a freestanding Hf$_{0.5}$Zr$_{0.5}$O$_{2}$ membrane with (111) faces and 10 cation layers, derived from the polar oIII polymorph (Pca2_1) (polar axis [001], Hf planes alternating with Zr planes, adsorbed F⁻ (positive face) and F on O sites (negative face), each at a coverage of 1 per 45 Å²) was studied in one-shot HSE06 on r²SCAN+rVV10 orbitals and geometries (remark: not checked against measurements; the k-mesh can miss a band edge), where its electron affinity (from the bulk band edge, polarization's positive face) equals 2.78 eV and its electron affinity (from the bulk band edge, polarization's negative face) equals 1.95 eV.